Zr$_{3}$Al (space group Pm$\bar{3}$m, No. 221) / LAK (remark: doubtful: it includes the strain energy of another functional's geometry) / ΔE$_{mix}$ vs. Fm$\bar{3}$m Zr and Fm$\bar{3}$m Al: -353.2 meV per atom